{"compound": "B-type CoSi2 contact to 3 × 10²⁰ cm⁻³ doped Si with 1/3 monolayer of B in atomic plane 1", "method": "PBE", "W_sep [J/m2]": 2.65, "depth of the Fermi energy within the bands of the slab itself [eV]": 0.0018, "log10 of the p-type contact resistance-area product [Ω cm²]": -9.16}